First-principles data

zinc-blende cadmium sulfide, Bi-on-Cd substitution by r²SCAN => Bader charge on Bi for defect charge state q = +1 1.33 e